Formula; Space group; Case; Functional; Remark; Result
ZrSi2 (zirconium disilicide); #63; interstitial hydrogen (H_i) diffusion; PBEsol on rescaled r2SCAN geometries; not checked against measurements; "E_m (3D diffusion, without ZPE) 0.58 eV; ZPE-corrected 3D migration barrier (ZPE from r2SCAN) 0.53 eV"
AuAl2 (gold dialuminide); #225; interstitial fluorine (F_i) diffusion; RPBE on rescaled r2SCAN geometries; "not checked against measurements; the barrier differs much at the rougher settings that chose the path; in at least one functional the barrier is too small to resolve"; "E_m (3D diffusion, without ZPE) 0.08 eV; ZPE-corrected 3D migration barrier (ZPE from r2SCAN) 0.06 eV"
Hf; P63/mmc; N migration by the interstitial mechanism; RPBE on rescaled r2SCAN geometries; the same calculation in r2SCAN missed its lab check on diffusivities; "E_m (3D diffusion, without ZPE) 2.49 eV; ZPE-corrected 3D migration barrier (ZPE from r2SCAN) 2.47 eV"
IrO2; P42/mnm; H migration by the interstitial mechanism; PBEsol on rescaled r2SCAN geometries; not checked against measurements; "E_m (3D diffusion, without ZPE) 1.74 eV; ZPE-corrected 3D migration barrier (ZPE from r2SCAN) 1.67 eV"
TiB2 (titanium diboride); #191; interstitial hydrogen (H_i) diffusion; r2SCAN; not checked against measurements; "E_m (3D diffusion, without ZPE) 1.54 eV; 3D migration energy barrier E_m with zero-point correction 1.56 eV"
TiSi2 (titanium disilicide); #63; interstitial fluorine (F_i) diffusion; RPBE on rescaled r2SCAN geometries; not checked against measurements; "E_m (3D diffusion, without ZPE) 0.63 eV; ZPE-corrected 3D migration barrier (ZPE from r2SCAN) 0.61 eV"
Rh (elemental rhodium); #225; interstitial iodine (I_i) diffusion, on the way I takes a site of Rh and pushes that atom out; r2SCAN; "not checked against measurements; the small cell strains the interstitial, raising its energy; the small cell strains the saddle, raising its energy; the barrier differs much at the rougher settings that chose the path"; "E_m (3D diffusion, without ZPE) 0.85 eV; 3D migration energy barrier E_m with zero-point correction 0.82 eV"
W (wolfram); #229; interstitial sulfur (S_i) diffusion; r2SCAN+rVV10 on rescaled r2SCAN geometries; "not checked against measurements; the barrier differs much at the rougher settings that chose the path"; "E_m (3D diffusion, without ZPE) 0.22 eV; ZPE-corrected 3D migration barrier (ZPE from r2SCAN) 0.20 eV"
NiAl; Pm-3m; C migration by the interstitial mechanism; r2SCAN+rVV10 on rescaled r2SCAN geometries; not checked against measurements; "E_m (3D diffusion, without ZPE) 0.40 eV; ZPE-corrected 3D migration barrier (ZPE from r2SCAN) 0.37 eV"
Ir (iridium); #225; interstitial sulfur (S_i) diffusion; PBEsol on rescaled r2SCAN geometries; "not checked against measurements; the small cell strains the interstitial, raising its energy; the small cell strains the saddle, raising its energy"; "E_m (3D diffusion, without ZPE) 1.99 eV; ZPE-corrected 3D migration barrier (ZPE from r2SCAN) 1.97 eV"
Ti (titanium); #194; interstitial nitrogen (N_i) diffusion; r2SCAN+rVV10 on rescaled r2SCAN geometries; the same calculation in r2SCAN missed its lab check on diffusivities; "E_m (3D diffusion, without ZPE) 2.53 eV; ZPE-corrected 3D migration barrier (ZPE from r2SCAN) 2.49 eV"
Mo; Im-3m; S migration by the interstitial mechanism; RPBE on rescaled r2SCAN geometries; "not checked against measurements; the barrier differs much at the rougher settings that chose the path"; "E_m (3D diffusion, without ZPE) 0.23 eV; ZPE-corrected 3D migration barrier (ZPE from r2SCAN) 0.21 eV"